| Formula | Space group | Method | Result |
|---|---|---|---|
| Sr2Pt4ZnAs3 | P-4m2 | r2SCAN | electrons per atom (filled shells, As 4p) 3.8; band centre from the Fermi level (filled shells, As 4p) -4.39 eV |
| C15H8O4 | P-1 | r2SCAN+rVV10 | distance to the next valence band 0.25 eV |